Q: What does HSE06 at r2SCAN's lattice give for interstitial B in 4H-SiC (P63mc) (4H polytype, charge +2, C3v symmetry)?
A: The ⟨d(B–C)⟩ over 3 C neighbors of the defect B is 1.667 Å.

Q: What does PBEsol at r2SCAN's lattice give for the boron–beryllium complex (B_C–Be_C) in diamond (C) (charge state 0, approximately C_3v symmetry)?
A: The ⟨d(B–C)⟩ over 3 C neighbors of the defect B is 1.534 Å and the ⟨d(Be–C)⟩ over 2 C neighbors of the defect Be is 1.603 Å.